Computed values

We ran DFT (PBEsol) on Cr substituting for V in WVC2 in Pmm2 (25% Cr) (remark: doubtful) and found that its electronic density of states near the Fermi level (within about 0.4 eV) is 0.521 states/eV per atom. When cubic ThPt2 in Fd-3m is calculated with AM05, the electronic density of states near the Fermi level (within about 0.4 eV) is 0.756 states/eV per atom. When hexagonal Hf3As2S3 in P-62m is calculated with DFT (PBEsol), the electronic density of states near the Fermi level (within about 0.4 eV) is 0.186 states/eV per atom. We ran rVV10 on hexagonal NbWSe2Te2 in P-6m2 (remark: doubtful) and found that its electronic density of states near the Fermi level (within about 0.4 eV) is 0.512 states/eV per atom. When C substituting for N (site 1 of 3) in TaNb4N5 in P-6m2 (1 in 20) is calculated with DFT (PBE), the electronic density of states near the Fermi level (within about 0.4 eV) is 0.166 states/eV per atom. We ran r2SCAN meta-GGA on In substituting for Ru in K2RuMoO6 in P4/mmm (1 in 4) and found that its electronic density of states near the Fermi level (within about 0.4 eV) is 0.340 states/eV per atom. We ran DFT (PBE) on a neutral B-on-P antisite (site 1 of 2) in AlB2As2P in P3m1 (48-atom cell) and found that its electronic density of states near the Fermi level (within about 0.4 eV) is 0.086 states/eV per atom. We ran DFT-LDA on a neutral Si vacancy (next to 4 Si) in Si4Ge3Sn in P3m1 (32-atom cell) and found that its electronic density of states near the Fermi level (within about 0.4 eV) is 0.183 states/eV per atom. When selenium replacing arsenic in monoclinic WMoP3As in Cm (25% Se) is calculated with r²SCAN+rVV10, the electronic density of states near the Fermi level (within about 0.4 eV) is 0.362 states/eV per atom. When a neutral Ti vacancy (site 3 of 3) in Ti3MoAl8 in Amm2 (36-atom cell) is calculated with optB88-vdW, the electronic density of states near the Fermi level (within about 0.4 eV) is 0.511 states/eV per atom. When tetragonal CuGaSe2 in P4/mmm is calculated with r2SCAN meta-GGA, the electronic density of states near the Fermi level (within about 0.4 eV) is 0.390 states/eV per atom. When CuSnO2 in P4mm is calculated with optB88-vdW (remark: doubtful), the electronic density of states near the Fermi level (within about 0.4 eV) is 0.380 states/eV per atom.